Calculated properties

* baddeleyite-type TiO2 [P21/c], (001) surface, 9.9 Å film: PBE computed band gap Eg 2.76 eV [experiment: bulk TiO2 (anatase, I41/amd): band gap = 3.2 eV (bulk value)]
* ordered GaAl₀.₅In₀.₅O₃ [R3, No. 146]: PBEsol formation energy from the elements -2.12 eV per atom
* HfTa2TiO8 [Cmm2]: SevenNet-l3i5 (machine-learned potential) elastic Debye temperature θD 447.2 K
* SnSSe [I41md], (110) surface, 7.9 Å film: PBEsol EA 5.11 eV
* NbO₆Pb₂Sc [Amm2, No. 38], neutral niobium interstitial (Nbᵢ), 30-atom cell: LDA largest displacement magnitude among host-lattice atoms 0.643 angstrom
* CoRh [P-6m2, No. 187]: PBEsol lattice constant a 2.618 angstrom, lattice constant c 4.132 angstrom, theoretical density 10.96 g/cm³, average nearest-neighbor distance 2.560 angstrom, average distance from Co to its 12 nearest neighbors 2.589 angstrom
* Al₂Ru [I4/mmm, No. 139], copper on the ruthenium site (Cu_{Ru}), 1 in 9: MACE-MPA-0 (machine-learned potential) substitutional energy 2.13 eV
* LaYO3, (010) film, about 8 Å thick (on the ordered crystal's own axes), with Sc for the outermost La: PBEsol computed Eg (direct) 3.036 eV
* ClINi [R3m, No. 160]: PET-OMat-S+D3(BJ) (machine-learned potential) formation energy from the elements -0.60 eV per atom
* PtS₂Se₆Sn₃, two-dimensional (2D) nanosheet: TPSS (remark: doubtful) EA 4.91 eV
* In3Ga2P3As2 [R3m], (11-20) surface, 4.1 Å film: PBEsol valence band maximum below the vacuum level 5.36 eV
* AlB₄Mg [Immm, No. 71], mercury on the aluminum site (Hg_{Al}), 1 in 4: LDA (remark: doubtful: it includes the strain energy of another functional's geometry) substitutional energy 3.34 eV